Calculated properties

LiAuHg4In2S8 (Pm) by GGA-PBEsol (remark: doubtful: the cell and its end members may not have kept one structure) -> energy of mixing from LiHg2InS4 and AuHg2InS4 in the Pmn21 structure 0.939 meV/atom